At the SevenNet-l3i5 (machine-learned potential) level, HfMn2Co2Zn (P-4m2) (2 + 2 superlattice) shows an energy of formation of -0.17 eV per atom.

According to DFT (PBEsol), Pb2CdSnS4 (P2/m) has an energy of formation of -0.51 eV per atom.

At the MS-B86bl level, CrB-type nickel monoboride shows an energy of formation of -0.25 eV per atom. In experiments on it, the formation enthalpy is -46.4 kJ/mol (orthorhombic, 298 K).

At the DFT-LDA level, Ca2Sn2AsP (P4mm) (remark: doubtful: it includes the strain energy of another functional's geometry) shows an energy of formation of -0.78 eV per atom.